{"compound": "a free-standing (001) film of 6 cation layers cut from polar orthorhombic (Pca21) HfO2", "system": "polar axis c, 1×2 cell, with 2 × (OH⁻ added on the positive face and H⁺ added on the negative face), doped with 1 La for Hf and 1 interstitial H per 52 Å² cell, dopants in the outermost cation layer at the polarization's positive face", "method": "LDA on r2SCAN+rVV10 geometries", "remark": "not checked against measurements; includes a lasting rearrangement of the host", "dopant solution energy (H2O and hexagonal La2O3 consumed, monoclinic HfO2 formed) [eV per La]": -1.976}